trigonal Br8 Mn2 Na1 Rb3 in P-3m1; r²SCAN + SOC; Mn orbital magnetic moment (spin quantization axis along [−0.02 −0.03 1]): 0.009 μ_B; Mn orbital moment for magnetization along the a axis: 0.015 μ_B
ZnVP2O7 in P-1; r²SCAN + SOC; V orbital magnetic moment (spin quantization axis along [1 0.14 −0.65]): -0.028 μ_B; V orbital magnetic moment (spin quantization axis along [−0.27 1 0.04]): -0.028 μ_B
tetragonal Cr1 Ga1 Rh2 in I4/mmm; r²SCAN + SOC; Cr orbital magnetic moment (spin quantization axis along [0 1 0.10]): 0.018 μ_B; Cr orbital moment for magnetization along the a axis: 0.015 μ_B
monoclinic Au1 Mn2 Pd2 in C2/m; r²SCAN + SOC; orbital magnetic moment of manganese with spins along the b axis: 0.008 μ_B; Mn orbital magnetic moment (spin quantization axis along [1 0 0.23]): 0.013 μ_B; Pd orbital magnetic moment (spin quantization axis along [1 0 0.23]): 0.009 μ_B; Au orbital magnetic moment (spin quantization axis along [1 0 0.23]): 0.008 μ_B